According to optB88-vdW, As$_2$CaLaZn$_2$ [P$\bar{3}$m1, trigonal] has a theoretical energy gap of 0.0 eV. According to PET-OMat-S+D3(BJ) (machine-learned potential), BrClCuLi$_4$N [Imm2, orthorhombic] ((010)-plane biaxial strain: +0.5%) has an average volume per atom of 16 Å^3/atom. According to HSE06, GaIn$_3$P$_3$Sb [R3m, rhombohedral] has a theoretical minimum vertical band gap of 0.722 eV and a harmonic mean of the directional hole effective masses of 0.155 mₑ. According to PBEsol, In$_2$Ir [C2/m, monoclinic] has a lowest q = 0 optical phonon frequency ν$_{opt}$ (minus sign if imaginary) of 78.54 cm^-1.